{"compound": "(101)-oriented alpha-cristobalite SiO2 with 4.9 Q3 Si-OH surface sites per nm²", "system": "band of the O-H stretch of weakly hydrogen-bonded OH bonded to Si (the lower in wavenumber of 2 such; 2 modes per cell) at the reacting site before the step O-H* + HfCl4 → O-HfCl3* + HCl, cell area 1.6 nm²", "method": "GGA-PBEsol", "remark": "such values missed their lab check in r2SCAN+rVV10", "intensity-weighted mean harmonic frequency [1/cm]": 3491}
{"compound": "hydroxylated (-111) surface of monoclinic HfO2 with 2.3 terminal OH/nm² and 2.3 bridging OH/nm²", "system": "loss peak (mostly the O-H stretch of hydrogen-bonded OH bonded to two Hf) in the infrared difference spectrum (after less before, reacting groups only, field normal to the surface, 20 cm-1 line width) of the step O-H* + AlEt3 → O-AlEt2* + C2H6, cell area 1.3 nm²", "method": "r²SCAN+rVV10", "remark": "such values missed their lab check in r2SCAN+rVV10; the product may have lower forms", "harmonic vibrational frequency [1/cm]": 3115}
{"compound": "Mo(110) (clean)", "system": "band of the bend of CH bonded to two C and two Mo (mixed with the C-C stretch of CH bonded to two C and two Mo; C-C stretch of CH bonded to two C and Mo; the 2nd highest in wavenumber of 7 such; one mode per cell) at the reacting site before the step C5H5* → C5H4* + H* (earlier: Cp is adsorbed alone), cell area 1.1 nm²", "method": "GGA-PBEsol", "remark": "such values missed their lab check in r2SCAN+rVV10", "harmonic vibrational frequency [1/cm]": 1249}
{"compound": "otherwise H-covered Si(001)-2×1", "system": "band of the antisymmetric Ge-H stretch of GeH3 bonded to Si (mixed with the antisymmetric Ge-H stretch of GeH3 bonded to Ge; 2 modes per cell) at the reacting site after the step Ge2H6(g) → GeH3* + GeH3* (at the two atoms of one dimer (bare Si and bare Ge)), 2.4 nm² cell", "method": "rev-vdW-DF2", "remark": "the product may have lower forms", "intensity-weighted mean harmonic frequency [1/cm]": 2060}